wurtzite GaN in P63mc, Fe on Ga's site next to a vacancy of Ga, charge -2, spin 3, about C1 symmetry, nucleus: Ga with 4 N at 1.90 to 1.96 Å, 3.17 Å from the atom with the most spin by PBEsol on HSE06 geometries (remark: not a gapped ground state in this method; the isotropic part lacks core polarization) → isotropic ⁶⁹Ga hyperfine coupling a -2.90 MHz, axial ⁶⁹Ga hyperfine coupling b (A∥ = a + 2b) 1.16 MHz